Computed values

TiMnCoSn (F-43m), +3% biaxial strain in (001), no Poisson relaxation by PET-OMat-S (machine-learned potential) -> energy relative to the unstrained cell 27.58 meV/atom, mean in-plane stress, positive in tension 9.771 GPa
TiVCSi (Pmm2) by vdW-DF2 -> formation energy -0.19 eV per atom
CsMgAs (P4/nmm) by DFT-PBEsol (remark: without LO-TO splitting) -> highest zone-center phonon frequency 283 cm⁻¹
Cu3Ga2Al (P4/mmm) by DFT (r2SCAN) -> volume 13.3 Å³ per atom